Simulation summary

Calculations on alpha-ZrSi in Pnma (+2.25% shear strain between [010] and [100]) with PBEsol yield a mean distance to the nearest neighbour of 2.569 Å, a shortest distance from Zr to its first shell of neighbours of 2.690 Å and a longest distance from Zr to its first shell of neighbours of 2.903 Å.

With PBEsol, we obtain for hexagonal TiCoSi in P6̄2m, no. 189 (+1.5% uniaxial strain along [0001], other dimensions held) a mean distance to the nearest neighbour of 2.402 Å, a shortest distance from Si to its first shell of neighbours of 2.310 Å and a longest distance from Si to its first shell of neighbours of 2.608 Å.

Calculations on a sheet of BiSbTe3 (+3% biaxial strain in its plane) with PBEsol yield a mean distance to the nearest neighbour of 3.048 Å, a height between the outermost atoms of 7.230 Å, a shortest distance from Bi to its first shell of neighbours of 3.072 Å and a longest distance from Bi to its first shell of neighbours of 3.228 Å.

With PBEsol, we obtain for tetragonal Pb₂FeNbO₆ in P4/mmm, no. 123 (on the lattice of Ba2FeNbO6) a mean distance to the nearest neighbour of 2.135 Å and a mean distance from the Pb site to its 12 nearest neighbours of 2.867 Å.

Calculations on tetragonal K₂TaSbO₆ in P4/mmm, no. 123 (+3% uniaxial strain along [110], other dimensions held) with r2SCAN yield a mean distance to the nearest neighbour of 2.165 Å, a shortest distance from O to its first shell of neighbours of 1.979 Å and a longest distance from O to its first shell of neighbours of 2.023 Å.

Calculations on orthorhombic ordered Hf₀.₇₅Zr₀.₂₅O₂ in Amm2, no. 38 (+1.5% biaxial strain in the (010) plane, other dimensions held) with PBEsol yield a mean distance to the nearest neighbour of 2.061 Å, a shortest distance from Hf to its first shell of neighbours of 2.053 Å and a longest distance from Hf to its first shell of neighbours of 2.068 Å.

Calculations on monoclinic Sb₄Bi₃Br₃ in C2/m, no. 12 (on the lattice of Sb4Bi3Cl3) with PBE yield a mean distance to the nearest neighbour of 2.967 Å and a mean distance from the Br site to its first shell of neighbours of 3.071 Å.

Calculations on monoclinic ScCu₂InO₄ in P2/m, no. 10 (-4.5% uniaxial strain along [100], other dimensions held) with PBEsol yield a mean distance to the nearest neighbour of 1.882 Å, a shortest distance from O to its first shell of neighbours of 1.800 Å and a longest distance from O to its first shell of neighbours of 1.809 Å.

With PBEsol, we obtain for orthorhombic MnS in Cmc2₁, no. 36 (on the lattice of MnSe) a mean distance to the nearest neighbour of 2.446 Å and a mean distance from the S site to its 4 nearest neighbours of 2.470 Å.

Calculations on a free-standing 2D crystal of ordered In₀.₅Ga₀.₅Te with PBE yield a mean distance to the nearest neighbour of 2.717 Å, a height between the outermost atoms of 5.324 Å, a lattice constant a of 4.239 Å and a mean distance from the Te site to its 3 nearest neighbours of 2.792 Å.

Calculations on hexagonal Ba₅As₃H in P6₃/mcm, no. 193 (on the lattice of Sr5As3H) with PBEsol yield a mean distance to the nearest neighbour of 2.997 Å and a mean distance from the Ba site to its first shell of neighbours of 3.343 Å.

With PBE, we obtain for orthorhombic HfNiSi₂ in Pmma, no. 51 (on the lattice of HfPtSi2) a mean distance to the nearest neighbour of 2.505 Å and a mean distance from the Ni site to its 6 nearest neighbours of 2.531 Å.

Calculations on CoPdSi2 in Pmc21 (on the lattice of PtPdSi2) with LDA yield a mean distance to the nearest neighbour of 2.351 Å and a mean distance from the Co site to its 10 nearest neighbours of 2.589 Å.

Calculations on TiTaAl2 in C2/m (+1.5% uniaxial strain along [010], other dimensions held) with r2SCAN yield a mean distance to the nearest neighbour of 2.829 Å, a shortest distance from Ta to its first shell of neighbours of 2.827 Å and a longest distance from Ta to its first shell of neighbours of 2.890 Å.

Calculations on cubic PtZnSi in F4̄3m, no. 216 (on the lattice of PtCdSi) with r2SCAN yield a mean distance to the nearest neighbour of 2.639 Å and a mean distance from the Zn site to its 4 nearest neighbours of 2.639 Å.

Calculations on a free-standing 2D crystal of SnPbSSe (+2.25% biaxial strain in its plane) with LDA yield a mean distance to the nearest neighbour of 2.630 Å, a height between the outermost atoms of 2.718 Å, a shortest distance from Sn to its first shell of neighbours of 2.543 Å and a longest distance from Sn to its first shell of neighbours of 2.543 Å.

With PBEsol, we obtain for orthorhombic HfZrPdPtSi₂ in Pmc2₁, no. 26 (+1.6% biaxial strain in the (010) plane, other dimensions held) a mean distance to the nearest neighbour of 2.578 Å, a shortest distance from Pd to its first shell of neighbours of 2.476 Å and a longest distance from Pd to its first shell of neighbours of 3.112 Å.

Calculations on rhombohedral InGaO₃ in R32, no. 155 (+2% biaxial strain in the (0001) plane, other dimensions held) with PBEsol yield a mean distance to the nearest neighbour of 2.061 Å, a shortest distance from In to its first shell of neighbours of 2.122 Å and a longest distance from In to its first shell of neighbours of 2.306 Å.

Calculations on orthorhombic PtGe₂ in Pnnm, no. 58 (+2% biaxial strain in the (001) plane, other dimensions held) with r2SCAN yield a mean distance to the nearest neighbour of 2.559 Å, a shortest distance from Ge to its first shell of neighbours of 2.556 Å and a longest distance from Ge to its first shell of neighbours of 2.577 Å.

Calculations on tetragonal ordered Ga₀.₅Al₀.₅Bi in P4̄m2, no. 115 (on the lattice of GaAlSb2) with PBE yield a mean distance to the nearest neighbour of 2.694 Å and a mean distance from the Bi site to its 4 nearest neighbours of 2.695 Å.

Calculations on monoclinic W₃NbS₄Te₄ in Pm, no. 6 (+2.4% biaxial strain in the (010) plane, other dimensions held) with r2SCAN+D3(BJ) yield a mean distance to the nearest neighbour of 2.543 Å, a shortest distance from Nb to its first shell of neighbours of 2.422 Å and a longest distance from Nb to its first shell of neighbours of 2.422 Å.

Calculations on hexagonal TiNbAlC in P6̄m2, no. 187 (+3% uniaxial strain along [0001], other dimensions held) with PBEsol yield a mean distance to the nearest neighbour of 2.327 Å, a shortest distance from Al to its first shell of neighbours of 2.922 Å and a longest distance from Al to its first shell of neighbours of 3.052 Å.

Calculations on monoclinic LiCuAg₆O₄ in C2, no. 5 (+2% biaxial strain in the (010) plane, other dimensions held) with PBE (remark: doubtful: the cells may differ in a second way, such as a distortion that only some of them made, so their differences needn't come from the stated change) yield a mean distance to the nearest neighbour of 2.120 Å, a shortest distance from O to its first shell of neighbours of 2.054 Å and a longest distance from O to its first shell of neighbours of 2.243 Å.

With PBEsol, we obtain for a sheet of HfSnSe2Te2 (+0.5% biaxial strain in its plane) a mean distance to the nearest neighbour of 2.729 Å, a height between the outermost atoms of 3.383 Å, a shortest distance from Te to its first shell of neighbours of 2.908 Å and a longest distance from Te to its first shell of neighbours of 2.953 Å.

With PBE+D3(BJ), we obtain for hexagonal NbSeTe in P6̄m2, no. 187 (+2.25% shear strain between [11-20] and [0001]) a mean distance to the nearest neighbour of 2.691 Å, a shortest distance from Nb to its first shell of neighbours of 2.605 Å and a longest distance from Nb to its first shell of neighbours of 2.782 Å.

Calculations on alpha-Ga₂O₃ (+2% biaxial strain in the (0001) plane, other dimensions held) with PBEsol yield a mean distance to the nearest neighbour of 1.961 Å, a shortest distance from O to its first shell of neighbours of 1.961 Å and a longest distance from O to its first shell of neighbours of 2.108 Å.

Calculations on tetragonal InVO₄ in I4₁/a, no. 88 (on the lattice of LuVO4) with PBEsol yield a mean distance to the nearest neighbour of 1.826 Å and a mean distance from the In site to its 8 nearest neighbours of 2.304 Å.

With PBE+D3(BJ), we obtain for hexagonal ScB₅N₆ in P6̄2m, no. 189 (on the lattice of AlB5N6) a mean distance to the nearest neighbour of 1.477 Å and a mean distance from the Sc site to its 3 nearest neighbours of 1.915 Å.

Calculations on rhombohedral ScBi₂FeO₆ in R3, no. 146 (+2% biaxial strain in the (0001) plane, other dimensions held) with PBE yield a mean distance to the nearest neighbour of 2.073 Å, a shortest distance from Fe to its first shell of neighbours of 1.989 Å and a longest distance from Fe to its first shell of neighbours of 2.244 Å.

Calculations on a free-standing 2D crystal of MoSeTe (+1.2% biaxial strain in its plane) with r2SCAN yield a mean distance to the nearest neighbour of 2.604 Å, a height between the outermost atoms of 3.594 Å, a shortest distance from Se to its first shell of neighbours of 2.539 Å and a longest distance from Se to its first shell of neighbours of 2.558 Å.

With PBEsol, we obtain for Ag2CoSn in P4/nmm (+1.2% shear strain between [001] and [110]) a mean distance to the nearest neighbour of 2.680 Å, a shortest distance from Co to its first shell of neighbours of 2.568 Å and a longest distance from Co to its first shell of neighbours of 2.888 Å.

With PBE+D3(BJ), we obtain for WMoP2Br2 in P-6m2 (on the lattice of WMoP2Cl2) a mean distance to the nearest neighbour of 2.542 Å and a mean distance from the Br site to its 3 nearest neighbours of 2.634 Å.